Calculated properties

Q: What does r²SCAN give for HgPb₂H₆ in I4/mmm?
A: The ρ is 9.127 g/cc, the mean NN distance is 2.106 Å, the a-axis length is 4.292 Å, the lattice parameter c is 12.27 Å and the ⟨dNN⟩ (Pb site, 4-fold coordination) is 2.335 Å.

Task: estimate the PBEsol result for MoMnPAs in P3m1 (remark: not the ground state).
Answer: ρ 7.613 g/cc, mean NN distance 2.359 Å, a-axis length 3.228 Å, lattice parameter c 6.205 Å and ⟨dNN⟩ (Mo site, 6-fold coordination) 2.503 Å